Computed values

Sr2Ca4TeSe4S (C2, No. 5) / HSE06 (remark: doubtful: it includes the strain energy of another functional's geometry) / excess enthalpy over a mechanical mixture of C2 Sr2Ca4TeSe5 and C2 Sr2Ca4TeS5 1.977 meV/atom